Calculated properties

compound; symmetry; method; result
Sc₆Si₂BiSe₃; C2/m, monoclinic; r²SCAN; "Sc–Si nearest-neighbor distance 2.68 angstrom; Sc–Se nearest-neighbor distance 2.72 angstrom; Sc–Bi nearest-neighbor distance 2.88 angstrom"
Mn₃V(PO₄)₆; R3, rhombohedral; r²SCAN+U; "P–O nearest-neighbor distance 1.52 angstrom; V–O nearest-neighbor distance 1.83 angstrom; Mn–O nearest-neighbor distance 1.86 angstrom"
V3Co3Pt2; Pmmm; r²SCAN; "V–Co nearest-neighbor distance 2.58 angstrom; Co–Pt nearest-neighbor distance 2.59 angstrom"
USb (uranium antimonide); Pm3̄m, cubic; r²SCAN+rVV10; U–Sb nearest-neighbor distance 3.24 angstrom
Sc₃NiRh₂Sn₃; P6̄2m, hexagonal; r²SCAN; "Ni–Sn nearest-neighbor distance 2.61 angstrom; Rh–Sn nearest-neighbor distance 2.77 angstrom; Sc–Rh nearest-neighbor distance 2.85 angstrom"
Mn3Rh2Te8; C2/m; r²SCAN+rVV10; "Rh–Te nearest-neighbor distance 2.65 angstrom; Mn–Te nearest-neighbor distance 2.72 angstrom"
AgS₄; C2/m, monoclinic; r²SCAN+rVV10; "shortest S–S distance 2.00 angstrom; Ag–S nearest-neighbor distance 2.51 angstrom"
GdZrSb; I4/mmm, tetragonal; r²SCAN+rVV10; "shortest Zr–Zr distance 3.02 angstrom; Zr–Sb nearest-neighbor distance 3.05 angstrom; Gd–Sb nearest-neighbor distance 3.13 angstrom"
Sc2Fe3Si; Amm2; r²SCAN; "shortest Fe–Fe distance 2.47 angstrom; shortest Si–Si distance 2.50 angstrom; Sc–Fe nearest-neighbor distance 2.85 angstrom"
ScRh₃Ga₂; Cmmm, orthorhombic; r²SCAN; "Rh–Ga nearest-neighbor distance 2.62 angstrom; Sc–Rh nearest-neighbor distance 2.66 angstrom"
Na₃Li(NO₃)₄; R32, rhombohedral; r²SCAN; "N–O nearest-neighbor distance 1.24 angstrom; Na–O nearest-neighbor distance 2.35 angstrom; Li–O nearest-neighbor distance 2.39 angstrom"
Co14Al; P42/mnm; r²SCAN; "shortest Co–Co distance 2.25 angstrom; Co–Al nearest-neighbor distance 2.36 angstrom"
Ni2Pt; C2/m; r²SCAN; Ni–Pt nearest-neighbor distance 2.53 angstrom
Mg₈Ni₂In; C2/m, monoclinic; r²SCAN; "Mg–Ni nearest-neighbor distance 2.54 angstrom; Mg–In nearest-neighbor distance 3.00 angstrom"
Nb₂Mn₃Ni; P6₃/mmc, hexagonal; r²SCAN; "shortest Mn–Mn distance 2.43 angstrom; Mn–Ni nearest-neighbor distance 2.47 angstrom; Nb–Mn nearest-neighbor distance 2.87 angstrom"
C₁₆H₄₈Si₈; P1̄, triclinic; r²SCAN+rVV10; "C–H nearest-neighbor distance 1.09 angstrom; Si–C nearest-neighbor distance 1.88 angstrom; shortest Si–Si distance 2.35 angstrom"